PBEsol on rescaled r2SCAN geometries predicts that the bound vacancy–boron pair in Ti in P6_3/mmc (equilibrium vacancies, 1 bar B2H6 + 1 bar H2, compound formation excluded) (remark: not checked against measurements; beyond the dilute limit, so only a formal value) has a log10 of the solubility in B atoms per host atom (100 °C) of -0.5, a log10 of the solubility in B atoms per host atom (400 °C) of 2.5 and a log10 of the solubility in B atoms per host atom (800 °C) of 4.1.
r2SCAN predicts that the B_i defect in OsAl in Pm-3m (B2H6 and H2 partial pressures of 1 bar each, compound formation neglected) (remark: not checked against measurements; beyond the dilute limit, so only a formal value) has a log10 of the solubility in B atoms per host atom (800 °C) of 0.7.